Computed values

| crystal | case | functional | mean Bader charge of Eu [e] | mean Bader charge of Hf [e] | mean Bader charge of Zr [e] | mean Bader charge of O [e] |
|---|---|---|---|---|---|---|
| vacancy-compensated Eu-doped Hf₀.₅Zr₀.₅O₂ (monoclinic, P21/c) with 12.5% Eu on cation sites and 3.12% vacancies on O sites | unstressed, disorder represented by a single Hf₁₄Zr₁₄Eu₄O₆₂ quasirandom cell | r²SCAN+rVV10 | 2.21 | 2.71 | 2.68 | -1.36 |